DFT results

formula; symmetry; theory; result
GaAl7Sb8; P3m1; PET-OMAD-S (machine-learned potential); "G_VRH 26.61 GPa; Hill Young's modulus E_H 68.02 GPa; stiffness matrix element C11 87.89 GPa; stiffness matrix element C12 34.99 GPa; stiffness matrix element C13 27.80 GPa; stiffness matrix element C33 103.5 GPa"
MgCuInTeS2; Cm; MACE-MPA-0 (machine-learned potential); "G_VRH 17.92 GPa; Hill Young's modulus E_H 48.28 GPa; highest Gamma-point phonon wavenumber of the calculated cell 295.8 1/cm; excess enthalpy over a mechanical mixture of Cm MgCuInTe₃ and Cm MgCuInS₃ 14.86 meV/atom; Hill-averaged Poisson ratio 0.347; isotropic aggregate V_P 4.221 km/s"
Cd₄SnGeO₈; C2/m, monoclinic; PBEsol; "G_VRH 41.66 GPa; Hill Young's modulus E_H 113.2 GPa; Hill-averaged Poisson ratio 0.358; isotropic aggregate V_P 5.245 km/s; polycrystalline shear wave velocity 2.464 km/s"
Ba₂ZrSnO₆; P4/mmm, tetragonal; MACE-MPA-0 (machine-learned potential); "G_VRH 82.25 GPa; Hill Young's modulus E_H 206.5 GPa; stiffness matrix element C11 259.4 GPa; stiffness matrix element C12 78.10 GPa; stiffness matrix element C13 80.84 GPa; stiffness matrix element C33 267.4 GPa"
ZnTa₂N₄; Fd3̄m, cubic; PBEsol; "G_VRH 121.3 GPa; Hill Young's modulus E_H 307.6 GPa; stiffness matrix element C11 344.3 GPa; stiffness matrix element C12 159.4 GPa; stiffness matrix element C44 145.5 GPa"
In₄Ga₂P₃Sb₃; Pmm2, orthorhombic; PET-MAD-S 1.6 (machine-learned potential); "G_VRH 27.97 GPa; Hill Young's modulus E_H 71.77 GPa; Hill-averaged Poisson ratio 0.283; H_V (empirical estimate) 4.224 GPa; isotropic aggregate V_P 4.209 km/s; polycrystalline shear wave velocity 2.316 km/s"
CaMgAu₂Al; I4̄m2, tetragonal; MACE-MPA-0 (machine-learned potential); "G_VRH 16.42 GPa; Hill Young's modulus E_H 45.13 GPa; stiffness matrix element C11 66.54 GPa; stiffness matrix element C12 52.33 GPa; stiffness matrix element C13 53.41 GPa; stiffness matrix element C33 98.12 GPa"
HgCd3STe3; R3m; PET-OMat-S (machine-learned potential); "G_VRH 13.98 GPa; Hill Young's modulus E_H 37.25 GPa; stiffness matrix element C11 59.00 GPa; stiffness matrix element C12 26.79 GPa; stiffness matrix element C13 24.20 GPa; stiffness matrix element C33 64.78 GPa"